cubic CoSi2 (#225), Co vacancy adjacent to the Mo interstitial, in a hole beside the vacant site
functional: RPBE
remark: not checked against measurements
formation energy relative to that of off-center Mo on Co's site: -0.33 eV
defect formation energy relative to the lowest-energy Mo site at the Co-rich limit where a native defect becomes spontaneous: 1.20 eV
defect formation energy relative to the lowest-energy Mo site at the Si-rich limit where a native defect becomes spontaneous: 0.29 eV
relative formation energy of Mo (most stable site = 0) at chemical potentials midway between the two limits: 0.75 eV